- diamond cubic Si in Fd-3m, vacancy of Si next to interstitial F, in its lowest form at each charge: DD-r2SCAN lowest principal value of the elastic dipole (positive if it expands the crystal) (charge 0) -16.0 eV, middle principal value of the elastic dipole (positive if it expands the crystal) (charge 0) 0.6 eV, highest principal value of the elastic dipole (positive if it expands the crystal) (charge 0) 7.2 eV
- rutile GeO2 in P42/mnm, F on O's site next to a vacancy of O, in its lowest form at each charge: DFT (r2SCAN) (remark: the supercell may bias an open shell's anisotropy; not checked against measurements) lowest principal value of the elastic dipole (positive if it expands the crystal) (charge 0) 7.0 eV, middle principal value of the elastic dipole (positive if it expands the crystal) (charge 0) 14.7 eV, highest principal value of the elastic dipole (positive if it expands the crystal) (charge 0) 16.1 eV
- monoclinic ZrO2, interstitial Au, in the lowest form on its migration path: hybrid DFT (HSE06) (remark: a rival form or path lies close; not checked against measurements) lowest principal value of the elastic dipole (positive if it expands the crystal) (charge +3, Fermi level at the valence band top) 11.5 eV, middle principal value of the elastic dipole (positive if it expands the crystal) (charge +3, Fermi level at the valence band top) 22.1 eV, highest principal value of the elastic dipole (positive if it expands the crystal) (charge +3, Fermi level at the valence band top) 22.9 eV
- C54 TiSi2, substitutional Cd impurity at the Ti site: DFT (r2SCAN) (remark: not checked against measurements) lowest principal value of the elastic dipole (positive if it expands the crystal) 4.5 eV, middle principal value of the elastic dipole (positive if it expands the crystal) 9.6 eV, highest principal value of the elastic dipole (positive if it expands the crystal) 11.1 eV
- 4H-SiC in P63mc, P–vacancy complex (P_Si–V_C), in its lowest form at each charge: hybrid DFT (HSE06) (remark: not checked against measurements) lowest principal value of the elastic dipole (positive if it expands the crystal) (charge 0) -19.7 eV, middle principal value of the elastic dipole (positive if it expands the crystal) (charge 0) -2.9 eV, highest principal value of the elastic dipole (positive if it expands the crystal) (charge 0) 12.0 eV
- InGaZnO4 in P2/m, substitutional Fe impurity at the Ga site, with its cations ordered, in its lowest form at each charge: DD-r2SCAN (remark: the supercell may bias an open shell's anisotropy; not checked against measurements) lowest principal value of the elastic dipole (positive if it expands the crystal) (charge +1, Fermi level at the valence band top) -0.1 eV, middle principal value of the elastic dipole (positive if it expands the crystal) (charge +1, Fermi level at the valence band top) 1.0 eV, highest principal value of the elastic dipole (positive if it expands the crystal) (charge +1, Fermi level at the valence band top) 2.2 eV
- hexagonal GaN, Li–O complex (Li_Ga–O_N), in its lowest form at each charge: hybrid DFT (HSE06) (remark: not checked against measurements) lowest principal value of the elastic dipole (positive if it expands the crystal) (charge +1, Fermi level at the valence band top) 0.8 eV, middle principal value of the elastic dipole (positive if it expands the crystal) (charge +1, Fermi level at the valence band top) 3.8 eV, highest principal value of the elastic dipole (positive if it expands the crystal) (charge +1, Fermi level at the valence band top) 8.1 eV
- cubic Y2O3 in Ia-3, substitutional Hf impurity at the Y site, in its lowest form at each charge: DFT (r2SCAN) (remark: the supercell may bias an open shell's anisotropy; not checked against measurements) lowest principal value of the elastic dipole (positive if it expands the crystal) (charge 0) -7.1 eV, middle principal value of the elastic dipole (positive if it expands the crystal) (charge 0) -4.7 eV, highest principal value of the elastic dipole (positive if it expands the crystal) (charge 0) -2.7 eV
- ordered Hf0.5Zr0.5O2 in Pc, interstitial Br, an ordered alloy, in the lowest form on its migration path: hybrid DFT (HSE06) (remark: a rival form or path lies close; not checked against measurements) lowest principal value of the elastic dipole (positive if it expands the crystal) (charge +1, Fermi level at the valence band top) 14.4 eV, middle principal value of the elastic dipole (positive if it expands the crystal) (charge +1, Fermi level at the valence band top) 29.5 eV, highest principal value of the elastic dipole (positive if it expands the crystal) (charge +1, Fermi level at the valence band top) 32.3 eV
- theta-Al2O3, Si–vacancy complex (Si_Al–V_Al), in the lowest form on its migration path: DFT (PBEsol) (remark: a rival form or path lies close; not checked against measurements) lowest principal value of the elastic dipole (positive if it expands the crystal) (charge -2, Fermi level at the valence band top) -17.9 eV, middle principal value of the elastic dipole (positive if it expands the crystal) (charge -2, Fermi level at the valence band top) 0.6 eV, highest principal value of the elastic dipole (positive if it expands the crystal) (charge -2, Fermi level at the valence band top) 5.9 eV
- Mo in Im-3m, Si on Mo's site next to a vacancy of Mo, in the lowest form on its migration path: RPBE (remark: a rival form or path lies close; the same calculation in PBEsol missed its lab check) lowest principal value of the elastic dipole (positive if it expands the crystal) -14.0 eV, middle principal value of the elastic dipole (positive if it expands the crystal) -14.0 eV, highest principal value of the elastic dipole (positive if it expands the crystal) -13.7 eV
- 3C-GaP, Mg–H complex (Mg_Ga–H_i), in its lowest form at each charge: hybrid DFT (HSE06) (remark: the pair may not be bound; not checked against measurements) lowest principal value of the elastic dipole (positive if it expands the crystal) (charge -2, Fermi level at the valence band top) 2.7 eV, middle principal value of the elastic dipole (positive if it expands the crystal) (charge -2, Fermi level at the valence band top) 5.9 eV, highest principal value of the elastic dipole (positive if it expands the crystal) (charge -2, Fermi level at the valence band top) 6.9 eV